Calculated properties

- α-cristobalite SiO2(101) surface with 4.9 single silanol groups/nm², reaction O-SiH2Me* + NH3 → O-SiHMe(NH2)* + H2 (co-reactant's ligand exchange; following O-H* + SiH3Me → O-SiH2Me* + H2; the grafted Si is bonded to one O of the surface), 1.63 nm² cell: r²SCAN+rVV10 (remark: charges from the smooth valence density) net Bader charge of the reacting O at the TS -1.47 e, net Bader charge of the reacting Si at the TS 2.90 e, net Bader charge of the reacting N at the TS -1.54 e